Simulation summary

cubic HfFe4Co (F-43m, #216)
functional: r2SCAN
volume: 13.2 Å³ per atom